Simulation summary

1. low-density a-InGaZnO4 model with ρ = 5.53 g·cm⁻³, In atom (with a share of the trapped electrons; neighbours O at 2.18, 2.19, 2.20 and 2.22 Å; nearest metal In at 2.85 Å; 2.13 Å from the defect) at an O vacancy holding one H (charge -1; as H on metal; the missing O was bonded to 2 In and 1 Ga; nearest metals In at 1.9 Å, Ga at 1.9 Å, In at 2.1 Å, Zn at 3.9 Å and Zn at 3.9 Å): HSE06 on r²SCAN geometries (remark: such values missed their lab check, which had only other elements; a learned potential made the glass; metals trap two of the electrons, and in HSE06 such forms are almost never as stable as charge +1) quadrupole coupling C_Q of ¹¹⁵In -250 MHz, field-gradient asymmetry η 0.86